Computed values

compound & method & mean atomic volume [Å3/atom] \\
\hline
zinc-blende GeSi & HSE06 & 21.4 \\